- tetragonal K2CdGeSe4 (I-42m): GGA-PBEsol hole effective mass (harmonic mean over directions) 0.879 m_0, G_Hill 12.24 GPa, Young's modulus E in the Hill approximation 31.30 GPa, C11 40.09 GPa, C12 13.13 GPa
- orthorhombic Sr2Au2Ge3 (Cmcm): DFT-LDA DOS near E_F (about ±0.4 eV) 0.332 states/eV per atom
- chalcopyrite cadmium germanium diarsenide (I-42d), calcium substituting for cadmium (Ca_Cd), on 1 of 10 sublattice sites: r²SCAN substitution energy -1.2 eV
- orthorhombic CuMn2Sn2 (Pmma), aluminum substituting for tin (Al_Sn) (6-fold site), 12.5% Al-doped: r²SCAN DOS near E_F (about ±0.4 eV) 0.533 states/eV per atom, spin polarisation near the Fermi level -34.04 %, net μ_spin per cell 25.83 μ_B, largest single-site spin moment (m_max) 3.608 μ_B
- tetragonal SrMg2Zn2 (I4/mmm), (100) surface plane, 6.6 Å thin film: HSEsol (remark: doubtful: it includes the strain energy of another functional's geometry) γ_surf 0.8 J/m2
- monoclinic Cd3SeTe2 (Cc), phosphorus substituting for selenium (P_Se), on 1 of 6 sublattice sites: PET-OMat-S (machine-learned potential) substitution energy 1.4 eV
- HgZn3STe3 (P3m1), neutral Hg-on-Zn antisite (next to 3 S and 1 Te), 32-atom cell: PBE0 calculated maximum gap around the Fermi energy 0.950 eV, calculated occupied-unoccupied gap 0.950 eV
- tetragonal ordered InP0.4As0.6 (I-4m2): PET-OMat-S+D3(BJ) (machine-learned potential) average volume per atom 27 Å³ per atom
- rhombohedral AlNbC2 (R-3m), (11-20) surface plane, 7.8 Å thin film: PET-OMat-S (machine-learned potential) γ_surf 2.5 J/m2
- triclinic RaIrPtSe5O (P1): r²SCAN mass per unit volume 7.315 g/cm3, mean nearest-neighbour (NN) spacing 2.325 Å, cell parameter a 5.879 Å, unit cell dimension b 5.902 Å, cell parameter along the c axis 7.277 Å, average bond length from O to its 2 closest atoms 2.028 Å
- trigonal GeBiTe3 (P-31m): r²SCAN+D3(BJ) cell parameter a 7.362 Å, cell parameter along the c axis 7.442 Å
- Hf2GeN (P63/mmc), (11-20) surface, 4.8 Å film: GGA-PBEsol DOS near E_F (about ±0.2 eV) 0.572 states/eV per atom
- ScCuB (Cmcm), neutral B vacancy, 30-atom cell: GGA-PBEsol DOS near E_F (about ±0.4 eV) 0.416 states/eV per atom
- tetragonal Nb4Co5Sb5 (I-4), titanium substituting for niobium (Ti_Nb), on 1 of 8 sublattice sites: HSE (remark: doubtful: the k-mesh, or the interpolation on it, may be too coarse) calculated maximum gap around the Fermi energy 1.372 eV
- tetragonal Hf2WSi2 (P4/mbm), (100) surface plane, 9.9 Å thin film: MS-PBEl (remark: doubtful: it includes the strain energy of another functional's geometry) γ_surf 2.7 J/m2
- NbMoS3Se, 2D sheet: HSE (remark: doubtful) WF 6.1 eV